Computed values

Task: estimate the r²SCAN result for YMnFeB2 (I-4m2).
Answer: plasma frequency 3.20 eV, r.m.s. Fermi speed 3.35 ×10⁵ m/s, electrical resistivity times electron MFP 17.1 ×10⁻¹⁶ Ω m², minimum plasma energy ħω_p 1.81 eV, maximum plasma frequency 3.71 eV and ρ0λ along the best axis 13.1 ×10⁻¹⁶ Ω m²

Task: estimate the r²SCAN result for CrNa2Se3 (C2/m, monoclinic).
Answer: plasma frequency 0.98 eV, r.m.s. Fermi speed 1.68 ×10⁵ m/s, electrical resistivity times electron MFP 94.4 ×10⁻¹⁶ Ω m², minimum plasma energy ħω_p 0.79 eV, maximum plasma frequency 1.11 eV and ρ0λ along the best axis 73.0 ×10⁻¹⁶ Ω m²

Q: What does r²SCAN give for Ni6Co2Ti (C2/m, monoclinic)?
A: The plasma frequency is 3.50 eV, the r.m.s. Fermi speed is 2.27 ×10⁵ m/s, the electrical resistivity times electron MFP is 11.5 ×10⁻¹⁶ Ω m², the minimum plasma energy ħω_p is 3.08 eV, the maximum plasma frequency is 3.70 eV and the ρ0λ along the best axis is 9.54 ×10⁻¹⁶ Ω m².

Q: What does r²SCAN give for Al2AuPt2 (P4/mbm, tetragonal)?
A: The plasma frequency is 5.49 eV, the r.m.s. Fermi speed is 9.65 ×10⁵ m/s, the electrical resistivity times electron MFP is 17.5 ×10⁻¹⁶ Ω m², the minimum plasma energy ħω_p is 4.82 eV, the maximum plasma frequency is 5.79 eV and the ρ0λ along the best axis is 16.4 ×10⁻¹⁶ Ω m².

Q: What does r²SCAN give for Y8SiSe4S3 (R-3m, rhombohedral)?
A: The plasma frequency is 3.60 eV, the r.m.s. Fermi speed is 5.60 ×10⁵ m/s, the electrical resistivity times electron MFP is 23.1 ×10⁻¹⁶ Ω m², the minimum plasma energy ħω_p is 3.05 eV, the maximum plasma frequency is 3.85 eV and the ρ0λ along the best axis is 20.3 ×10⁻¹⁶ Ω m².

Task: estimate the r²SCAN result for Ir6RuW (P4/mmm, tetragonal).
Answer: plasma frequency 6.41 eV, r.m.s. Fermi speed 5.21 ×10⁵ m/s, electrical resistivity times electron MFP 6.64 ×10⁻¹⁶ Ω m², minimum plasma energy ħω_p 6.09 eV, maximum plasma frequency 6.56 eV and ρ0λ along the best axis 6.52 ×10⁻¹⁶ Ω m²

Q: What does r²SCAN give for Au5Cr (C2/m, monoclinic)?
A: The plasma frequency is 5.16 eV, the r.m.s. Fermi speed is 7.95 ×10⁵ m/s, the electrical resistivity times electron MFP is 15.4 ×10⁻¹⁶ Ω m², the minimum plasma energy ħω_p is 4.53 eV, the maximum plasma frequency is 5.78 eV and the ρ0λ along the best axis is 12.7 ×10⁻¹⁶ Ω m².

Q: What does r²SCAN give for Zn5Ag3 (Cmmm, orthorhombic)?
A: The plasma frequency is 8.40 eV, the r.m.s. Fermi speed is 14.0 ×10⁵ m/s, the electrical resistivity times electron MFP is 10.0 ×10⁻¹⁶ Ω m², the minimum plasma energy ħω_p is 8.22 eV, the maximum plasma frequency is 8.58 eV and the ρ0λ along the best axis is 9.44 ×10⁻¹⁶ Ω m².